At the r²SCAN level, the La4SrSi3O13 (21-30) surface in P6_3 shows a surface energy of 1.4 J/m2.
At the r²SCAN level, the SnIr2Dy2 (001) surface in C2/c shows a surface energy of 1.4 J/m2.